First-principles data

rhombohedral Bi₂Te₃ in R3̄m, no. 166
functional: vdW-DF-cx
magnetic moment: 0.00 μB per atom

Dy₄TcGa₁₂ in Im3̄m, no. 229
functional: r2SCAN meta-GGA
formation energy: -0.59 eV per atom